Computed values

formula & case & functional & remark & initial-state O 1s binding-energy shift (relative to its element's mean in the defect-free film) [eV] & initial-state O 1s binding-energy shift (relative to the same atom without the defect) [eV] \\
\hline
non-crystalline Ga-Zn oxide of metal composition Ga:Zn = 1:1 & O atom (bonded to 1 Ga and 3 Zn; 2.93 Å from the defect) at an O vacancy holding one H (charge +1; as H on metal; the missing O was bonded to 1 Ga and 3 Zn; nearest metals Ga at 1.9 Å, Zn at 2.1 Å, Zn at 2.7 Å, Ga at 2.8 Å and Zn at 3.1 Å) & r2SCAN meta-GGA & not checked against measurements; a learned potential made the glass; without the cell's charged background, about 0.2 eV higher per unit of positive charge; with the core hole its sign may differ & 0.79 & -0.13 \\
amorphous In-Ga oxide (In:Ga = 2:1) & O atom (bonded to 2 In and 1 Ga; 3.97 Å from the defect) at an O vacancy holding one H (charge +1; as H on metal; the missing O was bonded to 4 In; nearest metals In at 2.1 Å, In at 2.1 Å, In at 2.4 Å, In at 2.5 Å and Ga at 3.4 Å) & r2SCAN meta-GGA & not checked against measurements; a learned potential made the glass; without the cell's charged background, about 0.2 eV higher per unit of positive charge; with the core hole its sign may differ & -0.46 & 0.19 \\
non-crystalline In–Ga–Zn oxide with [In]:[Ga]:[Zn] = 5:1:6 & O atom (bonded to 1 In, 1 Ga and 1 Zn; 3.88 Å from the defect) at an O vacancy holding one H (charge +1; as H on metal; the missing O was bonded to 2 In and 2 Zn; nearest metals Zn at 1.7 Å, In at 2.0 Å, In at 2.6 Å, Zn at 2.8 Å and Zn at 3.0 Å) & r2SCAN meta-GGA & not checked against measurements; a learned potential made the glass; without the cell's charged background, about 0.2 eV higher per unit of positive charge; with the core hole its sign may differ & -0.28 & 0.00 \\
non-crystalline In–Ga–Zn oxide with [In]:[Ga]:[Zn] = 2:3:1 & O atom (bonded to 2 Ga and 1 Zn; 3.28 Å from the defect) at an O vacancy (charge 0; the missing O was bonded to 2 In and 1 Ga; nearest metals Ga at 1.5 Å, In at 1.7 Å, In at 2.5 Å, Ga at 2.8 Å and Zn at 3.1 Å) & r2SCAN meta-GGA & not checked against measurements; a learned potential made the glass; with the core hole its sign may differ & 0.08 & 0.04 \\